First-principles data

r2SCAN predicts that Li2TaNbO6 [R3, rhombohedral] has a frequency of the strongest IR mode of 580 cm^-1, an intensity of the strongest IR band of 4088 km/mol, a total IR intensity of 15047 km/mol and a highest polar LO phonon frequency of 902 cm^-1.
r2SCAN gives Sc(TeO3)F [Pnna] a vibrational free energy at 50 K of 62 meV per atom, a vibrational free energy at 100 K of 60 meV per atom, a vibrational free energy at 200 K of 49 meV per atom, a vibrational free energy at 298 K of 30 meV per atom, a vibrational free energy at 600 K of -63 meV per atom and a vibrational free energy at 1000 K of -244 meV per atom.
r2SCAN predicts that alpha-nickel sulphide [P63/mmc, hexagonal] has an energy above the convex hull of 0.0 meV per atom, a cohesive energy (E_coh) of 4.29 eV/atom and a ρ_calc of 5.37 g/cc. In the lab, it shows a density of 5.5 g/cm³ (NiAs type). In the lab, NiS (phase not stated) shows a cohesive energy of 797 kJ/mol (heats of formation).
r²SCAN + SOC gives holes in the valence band of Y3TaO7 [C2221, orthorhombic] a thermopower at 900 K for a doping level of 1e+18 cm⁻³ of 760 μV/K, a thermopower at 900 K for a doping level of 1e+19 cm⁻³ of 562 μV/K, a thermopower at 900 K for a doping level of 1e+20 cm⁻³ of 365 μV/K and a thermopower at 900 K for a doping level of 1e+21 cm⁻³ of 181 μV/K.
r2SCAN gives LaSc3S6 [P21/m, monoclinic] a frequency of the strongest IR mode of 261 cm^-1, an intensity of the strongest IR band of 950 km/mol, a total IR intensity of 7390 km/mol and a highest polar LO phonon frequency of 392 cm^-1.
r²SCAN+U predicts that Ca2MgFe(CO3)4 [P-1] has a net magnetization of 0.2 Bohr magnetons per atom.
r2SCAN predicts that Ca4HoO(BO3)3 [Cm, monoclinic] has a C11 of 184 GPa, a C12 of 72.1 GPa, a C13 of 85.9 GPa, a C22 of 188 GPa, a C23 of 72.5 GPa and a C33 of 171 GPa.
r2SCAN gives YCoGa5 [P4/mmm, tetragonal] a resistivity ρ_a at T = 300 K of 12 μΩ-cm and a c-axis resistivity at 300 K of 25 μΩ-cm.